{"formula": "MoOCl4(a) → MoCl4(a) + O(a) on the Mo(321) surface with a preadsorbed chlorine density of 7.2 atoms/nm²", "case": "1.11 nm² cell", "xc": "harmonic transition-state theory on RPBE//rev-vdW-DF2", "remark": "an adsorbed state may be short-lived; it may split as it lands; the layer rearranges into a higher form than its reference, and a lower one may exist; further bonds break past the saddle; the reactant is unbound in this method, so this means little", "log10 of the forward rate constant in s⁻¹ (200 °C)": 8.7, "log10 of the forward rate constant in s⁻¹ (300 °C)": 9.4, "log10 of the forward rate constant in s⁻¹ (400 °C)": 9.9}